DFT results

Calculations on the (10-10) surface of MgZnSe2 (space group P63mc) (10.8 Å film) with MACE-MPA-0 (machine-learned potential) yield a surface energy of 0.4 J m-2.

With PET-OMAD-S (machine-learned potential), we obtain for a (110)-oriented tetragonal silver indium sulfide surface (4.1 Å slab) a surface energy of 0.3 J m-2.

Calculations on a (111)-oriented bcc iron surface (space group Im-3m) (6.6 Å slab) with PET-OMat-S (machine-learned potential) yield a surface energy of 2.8 J m-2. Measurements on Fe (Im-3m) find a mean surface energy of 2.1 J/m² (generally measured just below the melting point).

With DFT-PBE, we obtain for a (110)-oriented inverse Heusler NiFe₂Si surface (7.9 Å slab) (remark: doubtful: it includes the strain energy of another functional's geometry) a surface energy of 2.0 J m-2.

With DFT-PBEsol, we obtain for the (100) surface of Pt2GeSi (space group Pmn21) (3.6 Å film) a surface energy of 1.1 J m-2.

With DFT-PBEsol, we obtain for a (010)-oriented WHfO₄ surface (space group Cmmm) (10.4 Å slab) a surface energy of 1.0 J m-2.

With DFT-PBEsol, we obtain for the (100) surface of Mn2Sb (space group P4/nmm) (9.7 Å film) (remark: not the ground state) a surface energy of 1.5 J m-2.

Calculations on a (010)-oriented NiCoFe surface (space group Imm2) (8.8 Å slab) with DFT-PBEsol yield a surface energy of 2.8 J m-2.

With PET-OMAD-S (machine-learned potential), we obtain for a (010)-oriented WZrGe₂Si₂ surface (space group Amm2) (7.1 Å slab) a surface energy of 1.6 J m-2.

Calculations on a (100)-oriented NbTaN₂ surface (space group Imm2) (7.4 Å slab) with DFT-PBE yield a surface energy of 2.9 J m-2.

With PET-OMat-S (machine-learned potential), we obtain for a (11-20)-oriented Al₂Ni surface (space group P-3m1) (4.2 Å slab) a surface energy of 1.4 J m-2.

Calculations on a (11-20)-oriented Zn₂Hg₂Se₂TeS surface (space group R3m) (10.7 Å slab) with PBE+U (remark: doubtful: it includes the strain energy of another functional's geometry) yield a surface energy of 0.1 J m-2.

Calculations on a (100)-oriented Nb₃TaN₄ surface (space group Imm2) (5.9 Å slab) with PET-MAD-S 1.6 (machine-learned potential) yield a surface energy of 3.3 J m-2.

With SevenNet-0 (machine-learned potential), we obtain for a (100)-oriented Hg₅Se₄Te surface (space group I-4m2) (6.6 Å slab) a surface energy of 0.1 J m-2.

With DFT-r2SCAN, we obtain for a (10-10)-oriented surface of molybdenum mononitride (MoN) (space group P6₃/mmc) (9.9 Å slab) a surface energy of 2.2 J m-2.

Calculations on a (10-10)-oriented ZnMgO₂ surface (space group R-3m) (3.5 Å slab) with PBEsol+D3 (remark: doubtful: it includes the strain energy of another functional's geometry) yield a surface energy of 2.2 J m-2.